We ran PBEsol on ordered CaGe0.75Si0.25 in Pm (partner: GaN(10-10), face: (2 1 0)) and found that its PBEsol work of adhesion Wad with GaN(10−10) is 1.83 J/m² and its Wad/W_coh with GaN(10−10) (PBEsol) is 1.24.